Task: estimate the ωB97M-V/SMD//B3LYP-D4 result for the third transition state in the aqueous cleavage of the Ge-O bond of Ge(OH)3-OSiH3 (a cluster model of SiGe's oxide) by NH3 (3 further explicit waters, etchant at 1 mol/L, associative path; at this point: 2 H transfers).
Answer: WBI(Ge–O_leaving) 0.42, intrinsic atomic orbital partial charge on the central germanium atom 1.65 e and IAO charge q(O) of the leaving atom -0.91 e

Q: What does ωB97M-V/SMD//B3LYP-D4 give for the second intermediate in the aqueous cleavage of the Ge-O bond of Ge(OH)3-OGeH3 (a cluster model of GeO2) by water (3 further explicit waters, in pure water, associative path; at this point: adduct)?
A: The WBI(Ge–O_leaving) is 0.63, the intrinsic atomic orbital partial charge on the central germanium atom is 1.70 e and the IAO charge q(O) of the leaving atom is -0.91 e.

Q: What does ωB97M-V/SMD//B3LYP-D4 give for intermediate 1 in the scission of the Ge-O bond of GeO2 (cluster model GeCl3-OGeH3) by the OH⁻ anion in an aqueous medium (3 further explicit waters, etchant at 1 mol/L, associative path; at this point: adduct)?
A: The WBI(Ge–O_leaving) is 0.76, the intrinsic atomic orbital partial charge on the central germanium atom is 1.33 e and the IAO charge q(O) of the leaving atom is -0.91 e.

Task: estimate the ωB97M-V/SMD//B3LYP-D4 result for the second transition state in the aqueous cleavage of the Ge-O bond of Ge(OH)2F-OSiH3 (a cluster model of SiGe's oxide) by acid hydrolysis with H3O⁺ (3 further explicit waters, etchant at 1 mol/L, associative path; at this point: 2 H transfers).
Answer: WBI(Ge–O_leaving) 0.52, intrinsic atomic orbital partial charge on the central germanium atom 1.79 e and IAO charge q(O) of the leaving atom -0.94 e

Q: What does ωB97M-V/SMD//B3LYP-D4 give for the second transition state in the aqueous cleavage of the Ge-O bond of GeF3-OSiH3 (a cluster model of SiGe's oxide) by OH⁻ (3 further explicit waters, etchant at 1 mol/L, associative path; at this point: Ge-O forms)?
A: The WBI(Ge–O_leaving) is 0.70, the intrinsic atomic orbital partial charge on the central germanium atom is 1.83 e, the IAO charge q(O) of the leaving atom is -0.98 e and the WBI(Ge–O, forming) is 0.06.

Q: What does ωB97M-V/SMD//B3LYP-D4 give for the first transition state in the aqueous cleavage of the Ge-O bond of GeCl2(OH)-OGeH3 (a cluster model of GeO2) by HCl (3 further explicit waters, etchant at 1 mol/L, its parts already together, associative path; at this point: Ge-Cl forms)?
A: The WBI(Ge–O_leaving) is 0.76, the intrinsic atomic orbital partial charge on the central germanium atom is 1.36 e, the IAO charge q(O) of the leaving atom is -0.89 e and the WBI(Ge–Cl, forming) is 0.27.

Q: What does ωB97M-V/SMD//B3LYP-D4 give for the Ge(OH)F2–OGe(OH)3 molecule in water (prior to attack on the bond marked by the dash)?
A: The WBI(Ge–O_leaving) is 0.81, the intrinsic atomic orbital partial charge on the central germanium atom is 1.93 e, the IAO charge q(O) of the leaving atom is -0.93 e, the HOMO energy is -11.834 eV and the ε_LUMO (orbital may be diffuse) is 0.114 eV.

Q: What does ωB97M-V/SMD//B3LYP-D4 give for the second transition state in the aqueous cleavage of the Ge-O bond of Ge(OH)3-OH by H3PO4 (3 further explicit waters, etchant at 1 mol/L, associative path; at this point: Ge-O breaks)?
A: The WBI(Ge–O_leaving) is 0.11, the intrinsic atomic orbital partial charge on the central germanium atom is 1.79 e and the IAO charge q(O) of the leaving atom is -0.77 e.

Task: estimate the ωB97M-V/SMD//B3LYP-D4 result for the fourth transition state in the aqueous cleavage of the Ge-O bond of GeCl2(OH)-OGeH3 (a cluster model of GeO2) by OH⁻ (3 further explicit waters, etchant at 1 mol/L, associative path; at this point: Ge-O breaks).
Answer: WBI(Ge–O_leaving) 0.08, intrinsic atomic orbital partial charge on the central germanium atom 1.46 e and IAO charge q(O) of the leaving atom -0.86 e

Task: estimate the ωB97M-V/SMD//B3LYP-D4 result for the first transition state in the aqueous cleavage of the Ge-O bond of GeH2(SiH3)-OH (a cluster model of SiGe) by OH⁻ (3 further explicit waters, etchant at 1 mol/L, associative path; at this point: Ge-O forms and H transfer).
Answer: WBI(Ge–O_leaving) 0.58, intrinsic atomic orbital partial charge on the central germanium atom 0.63 e, IAO charge q(O) of the leaving atom -0.91 e and WBI(Ge–O, forming) 0.21

Q: What does ωB97M-V/SMD//B3LYP-D4 give for TS2 of the aqueous GeH2(SiH3)-OH + F⁻ reaction (Ge–O cleavage, cluster model of SiGe) (3 further explicit waters, etchant at 1 mol/L, associative path; at this point: H transfer)?
A: The WBI(Ge–O_leaving) is 0.30, the intrinsic atomic orbital partial charge on the central germanium atom is 0.69 e and the IAO charge q(O) of the leaving atom is -0.81 e.

Task: estimate the ωB97M-V/SMD//B3LYP-D4 result for the first transition state in the aqueous cleavage of the Ge-O bond of Ge(OH)3-OSi(OH)3 (a cluster model of SiGe's oxide) by acid hydrolysis with H3O⁺ (3 further explicit waters, etchant at 1 mol/L, associative path; at this point: Ge-O forms).
Answer: WBI(Ge–O_leaving) 0.71, intrinsic atomic orbital partial charge on the central germanium atom 1.78 e, IAO charge q(O) of the leaving atom -0.97 e and WBI(Ge–O, forming) 0.18

Task: estimate the ωB97M-V/SMD//B3LYP-D4 result for the fifth transition state in the aqueous cleavage of the Ge-O bond of GeF3-OSiH3 (a cluster model of SiGe's oxide) by HCl (3 further explicit waters, etchant at 1 mol/L, its parts already together, associative path; at this point: Ge-O breaks).
Answer: WBI(Ge–O_leaving) 0.05, intrinsic atomic orbital partial charge on the central germanium atom 1.70 e and IAO charge q(O) of the leaving atom -0.86 e

Task: estimate the ωB97M-V/SMD//B3LYP-D4 result for the third intermediate in the aqueous cleavage of the Ge-O bond of GeF3-OSiH3 (a cluster model of SiGe's oxide) by HF (3 further explicit waters, etchant at 1 mol/L, associative path; at this point: adduct).
Answer: WBI(Ge–O_leaving) 0.43, intrinsic atomic orbital partial charge on the central germanium atom 1.87 e and IAO charge q(O) of the leaving atom -0.83 e

Q: What does ωB97M-V/SMD//B3LYP-D4 give for the third transition state (TS3) in the mechanism by which HF breaks the Ge–O bond of Ge(OH)2F-OGe(OH)3 (a cluster representing GeO2) in water (3 further explicit waters, etchant at 1 mol/L, associative path; at this point: Ge-O forms)?
A: The WBI(Ge–O_leaving) is 0.70, the intrinsic atomic orbital partial charge on the central germanium atom is 1.80 e, the IAO charge q(O) of the leaving atom is -0.93 e and the WBI(Ge–O, forming) is 0.10.

Task: estimate the ωB97M-V/SMD//B3LYP-D4 result for the first transition state in the aqueous cleavage of the Ge-O bond of GeH2(GeH3)-OH (a cluster model of germanium) by HF with H3O⁺ (3 further explicit waters, etchant at 1 mol/L, its parts already together, associative path; at this point: Ge-F forms and H transfer).
Answer: WBI(Ge–O_leaving) 0.44, intrinsic atomic orbital partial charge on the central germanium atom 0.65 e, IAO charge q(O) of the leaving atom -0.70 e and WBI(Ge–F, forming) 0.20

Q: What does ωB97M-V/SMD//B3LYP-D4 give for the second transition state in the aqueous cleavage of the Ge-O bond of Ge(OH)3-OH by HF with H3O⁺ (3 further explicit waters, etchant at 1 mol/L, its parts already together, associative path; at this point: H transfer)?
A: The WBI(Ge–O_leaving) is 0.64, the intrinsic atomic orbital partial charge on the central germanium atom is 1.79 e and the IAO charge q(O) of the leaving atom is -0.79 e.